Simulation summary

| formula | space group | functional | hole effective mass (harmonic mean over directions) [m₀] |
|---|---|---|---|
| PtS8Zr3 | #164 | rev-vdW-DF2 | 0.977 |